DFT results

MoAl5 (#182), (11-20)-oriented surface, terminated by 3 Al, with Mo2Al4 beneath by DFT (r2SCAN) → displacement of surface aluminum atoms away from the middle of the slab -0.03 Å
Na2O2 (P-62m), (10-11) surface, ending in half a plane of Na over Na and O, from the bulk band edges by DFT (r2SCAN) → VBM depth below vacuum 2.90 eV
CePt (#63), (010)-oriented surface, Ce-terminated, with Pt beneath by DFT (r2SCAN) → displacement of surface cerium atoms away from the middle of the slab -0.04 Å
Sm2Ti2O5S2 (#139), point defect Al_Ti, at the chemical potential limit most favorable to the defect by r²SCAN with HSE06 band edges → defect formation energy at the valence band maximum (q = 0) 1.41 eV, defect formation energy at the valence band maximum (q = -1) 1.41 eV
SrGaGeH (P3m1), (01-11) surface, ending in Ga over Sr and, on the other side, ending in H over Ge by DFT (r2SCAN) → surface energy γ̄ (mean of top and bottom surfaces) 0.98 J m-2, directionally averaged mean tensile surface stress f 0.4 N/m
SrCuSi4O10 (P4/ncc), Sr migration by the vacancy mechanism, charge: 2, path: the easiest by r²SCAN on a learned potential's paths → diffusion energy barrier 2.71 eV
HoPd2Ge2 (#139), point defect V_Pd⁰, palladium-rich environment by DFT (r2SCAN) → formation energy E_f 1.21 eV
LiRuO2 (#58), (301)-oriented surface, terminated by a half-occupied layer of LiRuO2, with LiRuO2 beneath by DFT (r2SCAN) → displacement of surface oxygen atoms away from the middle of the slab -0.17 Å, displacement of surface lithium atoms away from the middle of the slab 0.23 Å, displacement of surface ruthenium atoms away from the middle of the slab -0.62 Å